First-principles data

Calculations on Al on Si's site next to F on O's site in ZrSiO4 [I41/amd] (in its lowest form at each charge) with r2SCAN (remark: one charge would lose its carrier to a band; not checked against measurements) yield a (0/-1) level relative to the valence band maximum of 5.28 eV, a pressure dependence of the (0/-1) level above E_V, d(E_T − E_V)/dP of 30 meV/GPa and a pressure derivative of the (0/-1) level depth below the conduction-band minimum of -2 meV/GPa. With G0W0 from r2SCAN + r2SCAN relaxation energies, we obtain for tin incorporated on the zinc sublattice (SnZn) in orthorhombic magnesium zinc oxide MgZnO₂ [Pmc2₁, #26] (alloy with an ordered atomic arrangement) (remark: the host's gap may be too narrow; not converged with the cell's size; not checked against measurements) a (+1/0) level relative to the valence band maximum of 3.78 eV.